| Compound | Symmetry | Case | Theory | Result | expt. |
|---|---|---|---|---|---|
| NiAuSn₈ | No. 21 | +1% (001) biaxial strain | PBE | atomic volume 26 Å³/atom | - |
| wurtzite cadmium(II) oxide | - | - | BLYP+D3(BJ) | calculated bandgap 0.0 eV | CdO (Fm-3m): optical gap 2.1 eV (mostly optical gaps, may exceed electronic gap) |
| KBiRu₂O₆ | No. 123 | - | PBE | formation energy from the elements -1.1 eV atom⁻¹ | - |
| TiNb₂N₃ | No. 164 | - | LDA | DOS within ~0.2 eV of EF 0.450 states/eV per atom | - |
| Li₂ScTaIr₄ | No. 166 | - | PBE | atomic volume 15 Å³/atom | - |
| InGaAsP | Pmn21 | - | PET-OMat-S (machine-learned potential) | lowest zone-centre optic mode frequency (negative when imaginary) 61.91 cm-1 | - |
| PtNiGeSi | No. 31 | uniaxially strained by +3% along [010] | rVV10 | DOS within ~0.2 eV of EF 0.272 states/eV per atom | - |
| CdSiN₂ | No. 8 | in the MnSiN₂ lattice | PBEsol | average nearest-neighbor distance 1.753 Å; avg. NN distance at the Cd site (4 neighbors) 2.076 Å | - |